Simulation summary

Formula & Case & Method & Remark & Ligand uptake energy (negative = exothermic) [eV] \\
\hline
bare rutile TiO2(110) & reaction Ti(hfac)* + Hhfac(g) → Ti(hfac)2* + H* (on O) at a top Ti atom (originally bonded to 5 O), 1.15 nm² cell & HSE06-D3(BJ)//r2SCAN+rVV10 & not checked against measurements; a state may be metastable; sensitive to the slab's thickness & -0.51 \\
(0001)-oriented LaF3 surface & reaction La* + F* + CH4(g) → La(CH3)* + HF(g) at a top La atom (originally bonded to 9 F), simulation cell with a 1.33 nm² cross-section parallel to the surface & HSE06-D3(BJ)//r2SCAN+rVV10 & not checked against measurements & 2.88 \\
α-AlF3(01-12) carrying one AlF3 adspecies & reaction Al(C2H5)* + F* + C2H6(g) → Al(C2H5)2* + HF(g) at the added Al atom (originally bonded to 5 F), simulation cell with a 1.92 nm² cross-section parallel to the surface & rev-vdW-DF2//r2SCAN+rVV10 & not checked against measurements; a state may be metastable & 2.27 \\
amorphous HfO2 with 6.7×10¹⁴ F atoms/cm² & reaction HfCl3* + F* + HCl(g) → HfCl4* + HF(g) at a top Hf atom (originally bonded to 5 F and 1 O), simulation cell with a 1.19 nm² cross-section parallel to the surface & RPBE//r2SCAN+rVV10 & not checked against measurements; a state may be metastable; one patch of a glass that a learned potential made; the surface is metastable, as it has a lower form & 0.25 \\
(100)-oriented HfF4 surface & reaction Hf(acac)* + F* + Hacac(g) → Hf(acac)2* + HF(g) at a top Hf atom (originally bonded to 6 F), simulation cell with a 1.52 nm² cross-section parallel to the surface & ωB97M-V//r2SCAN+rVV10 & not checked against measurements; a state may be metastable & -0.30 \\
(001)-oriented SnF4 surface & reaction Sn* + NH3(g) → Sn(NH3)* at a top Sn atom (originally bonded to 6 F), simulation cell with a 1.65 nm² cross-section parallel to the surface & RPBE//r2SCAN+rVV10 & not checked against measurements & -1.31 \\
ScF3(100) surface at a six-coordinate site & reaction Sc* + F* + SiCl4(g) → ScCl* + SiFCl3(g) at a top Sc atom (originally bonded to 6 F), simulation cell with a 1.62 nm² cross-section parallel to the surface & rev-vdW-DF2//r2SCAN+rVV10 & not checked against measurements & -0.35 \\
glassy HfF4 & reaction Hf(CO)* + CO(g) → Hf(CO)2* at a top Hf atom (originally bonded to 6 F), simulation cell with a 1.39 nm² cross-section parallel to the surface & HSE06-D3(BJ)//r2SCAN+rVV10 & not checked against measurements; a state may be metastable; one site of one small amorphous model & 0.02 \\